Simulation summary

## NiIr2Si2 in P-3m1
PET-OMat-S (machine-learned potential) results
bulk modulus B: 216 GPa

## ordered ScTe0.5S0.5 in P4/mmm
DFT (PBEsol) results
bulk modulus B: 83 GPa

## Fe2AsTe in P63/mmc
DFT (PBEsol) results
bulk modulus B: 105 GPa

## lithium nitridoferrate(II) in Immm
DFT (r2SCAN) results
remark: doubtful: this method may have relaxed the cell to another structure than the given one
bulk modulus B: 51 GPa

## BaCrMoO6 in Cm
MACE-MPA-0 (machine-learned potential) results
remark: doubtful: it relaxed to a cell whose proportions differ from the given one's by over 8%
bulk modulus B: 49 GPa

## LaRhIn4Si2 in P4/mmm
PET-MAD-S 1.6 (machine-learned potential) results
bulk modulus B: 83 GPa

## ordered Hg0.25Zn0.75Se in I-42m
PET-MAD-S 1.6 (machine-learned potential) results
bulk modulus B: 57 GPa

## TiCrPd4 in C2/m
DFT (PBEsol) results
remark: not the ground state
bulk modulus B: 179 GPa

## ScRuZn5 in P4/mmm
hybrid DFT (HSE06) results
bulk modulus B: 86 GPa

## La2Pd6In in P-3m1
DFT (PBEsol) results
bulk modulus B: 110 GPa

## Nb2Mo5 in I4/mmm
SevenNet-l3i5 (machine-learned potential) results
bulk modulus B: 220 GPa

## Zr4C3P in R-3m
DFT (r2SCAN) results
bulk modulus B: 201 GPa

## Zr6PtSe2 in P-62m
SevenNet-l3i5 (machine-learned potential) results
bulk modulus B: 122 GPa

## Zr3Rh2Pt in P4/mmm
hybrid DFT (HSE06) results
bulk modulus B: 176 GPa

## CuCo5 in C2/m
SevenNet-l3i5 (machine-learned potential) results
bulk modulus B: 177 GPa

## Fe2CoPd8 in C2/m
EAM (force field) results
bulk modulus B: 197 GPa